First-principles data

Compound	Theory	Result
Pm-3m TiRe(110)/Pnma Ca2Ge(100)	r2SCAN+rVV10	shortest nearest-neighbor distance across the interface 2.57 Å; interface dipole barrier 2.79 eV
I4/mcm CuAl2(110) on Pnma MoGe2(100)	r2SCAN+rVV10	work of interfacial separation 2.66 J/m2; shortest nearest-neighbor distance across the interface 2.34 Å; ΔΦ (CuAl2 relative to MoGe2) -0.42 eV